Computed values

## LiNi3Fe2O8 (lithium nickel iron oxide) (R-3m, No. 166)
r2SCAN+U results
largest atomic moment: 3.68 μB
magnetisation: 0.00 T
lead of parallel spins over the best other order: -72 meV per magnetic atom

## TlInMo2O8 (thallium indium molybdenum oxide) (P-3m1, No. 164)
DFT (r2SCAN) results
volume: 18 Å³ per atom

## YPtSb (F-43m)
the RPA on formation and cohesion (on PBEsol's orbitals) results
formation energy by the RPA: -1.30 eV per atom

## CoPt2SnSe8 (C2/m), no spin
r2SCAN+rVV10 results
density: 7.87 g/cm³
cohesive energy: 3.93 eV/atom
states at Fermi level: 0.286 per eV per atom

## GaIr3Se5 (gallium iridium selenide) (Pmn21, No. 31)
r2SCAN+rVV10 results
volume: 19 Å³ per atom

## WCr2MnB4 (tungsten chromium manganese boride) (Imm2, No. 44)
DFT-PBE results
bulk modulus: 297 GPa

## NaCoO2 (sodium cobalt oxide) (Pna21, No. 33)
r2SCAN+rVV10 results
calculated band gap: 0.5 eV

## Fr2Cu3O4 (R-3m)
DFT (r2SCAN) results
remark: the magnetic order is undecided
magnetic moment: 0.3 μB per atom